Computed values

Crystal, Symmetry, Theory, Remark, Largest on-site spin moment [μ_B]
trigonal Mg7Mn5O12, P3m1, r2SCAN, -, 4.510
orthorhombic Fe2NbO8Ta, Imm2, PBE+U, not the ground state, 3.962
orthorhombic FeNbO3, Cmcm, r2SCAN, -, 3.480
trigonal MoSeTe3V, P3m1, LDA, -, 0.592